Simulation summary

With DFT-PBEsol, we obtain for orthorhombic Li₄CuNBrCl (Imm2, #44) (ε_biax = -1% in the (010) plane) a calculated band gap of 1.01 eV. With hybrid DFT (HSE06), we obtain for rhombohedral LiAl₂BiO₆ (R3, #146) a calculated band gap of 2.61 eV. With hybrid DFT (HSE06), we obtain for tetragonal CoSi₂ (I4/mcm, #140) a calculated band gap of 0.00 eV. Calculations on scheelite SrWO4 (I41/a) with hybrid DFT (HSE06) yield a calculated band gap of 6.07 eV. Calculations on tetragonal Pb₃Sn₂SeTe₄ (I4mm, #107) (uniaxial strain ε = +2.4% along [100]) with hybrid DFT (HSE06) yield a calculated band gap of 0.32 eV. Calculations on cubic MgScCu₂ (Fm-3m, #225) (+2% equibiaxial strain in (111), other strain components zero) with DFT (LDA) yield a calculated band gap of 0.00 eV. With DFT-PBEsol, we obtain for ZrOsIrAl (F-43m) a calculated band gap of 0.34 eV. Calculations on trigonal Ca₃LaAl₈ (P3m1, #156) with DFT (LDA) yield a calculated band gap of 0.00 eV. With hybrid DFT (HSE06), we obtain for orthorhombic LiTiNO (Pmmn, #59) a calculated band gap of 2.20 eV. With SCAN, we obtain for monoclinic SnPb₂O₆ (C2/m, #12) a calculated band gap of 0.44 eV. With hybrid DFT (HSE06), we obtain for GeS2 (I-42d) a calculated band gap of 3.73 eV. Experiment gives GeS2 (phase not stated) a band gap of 3.4 eV. With rSCAN, we obtain for cubic Ag₃SO₄F (P-43m, #215) a calculated band gap of 1.18 eV. With hybrid DFT (HSE06), we obtain for MoSi2-type FeAl₂ (I4/mmm, #139) a calculated band gap of 1.17 eV. Calculations on Cs2HgClBr3 (Immm) (-0.5% biaxial strain in the (100) plane) with DD-r²SCANH yield a calculated band gap of 3.37 eV. Calculations on monoclinic ordered TaGe₀.₅Si₁.₅ (C2, #5) with HSE03+SOC yield a calculated band gap of 0.00 eV. In the lab, TaGe0.5Si1.5 (alloy) shows a band gap of 0 eV (metallic, no gap). Calculations on tetragonal BaSrSb (P4/nmm, #129) with HSE12s+SOC yield a calculated band gap of 0.00 eV.